Simulation summary

r²SCAN predicts that Rh3Pd (space group P4/mmm) has a width of hyperbolic range of 0.00 eV and a mean interband ε2 from 800 to 2500 nm of 91.
r²SCAN predicts that ScZr4Zn (space group C2/c) has a width of hyperbolic range of 0.00 eV and a mean interband ε2 from 800 to 2500 nm of 55.
r²SCAN predicts that Ca2Mg4Zn (space group R-3m) has a width of hyperbolic range of 0.00 eV and a mean interband ε2 from 800 to 2500 nm of 52.
r²SCAN gives Zr6IrPd (space group I4/mmm) a width of hyperbolic range of 0.00 eV and a mean interband ε2 from 800 to 2500 nm of 54.